- ordered W0.5Mo0.5Te2, 2D form, uniaxial Δa/a0 = +6% at fixed transverse dimensions, with a the shortest lattice vector: HSE03 ionization energy 5.15 eV
- Co3Pd2 (I4/mmm), spins ferromagnetic: GGA-PBE D(E) averaged from about 0.4 eV below to about 0.4 eV above EF 1.050 states/eV per atom, spin polarization near the Fermi level -66.43 %, maximum spin magnetic moment on a single atom 1.919 Bohr magnetons
- Co3Mn4O6F6 (I-43m): PBE+U maximum spin magnetic moment on a single atom 4.390 Bohr magnetons
- Sr2TiPbO6 (Fm-3m): GGA-PBE calculated band gap 1.72 eV